Within LDA, α-Ti (uniaxially strained by +2.25% along [0001]) (remark: without LO-TO splitting) is found to have a highest phonon wavenumber at q = 0 (without LO–TO splitting) of 195 1/cm. 2H-MoS2 (P63/mmc) (at 1 GPa) was studied in B3PW91, where its calculated E$_{gap}$ equals 1.80 eV.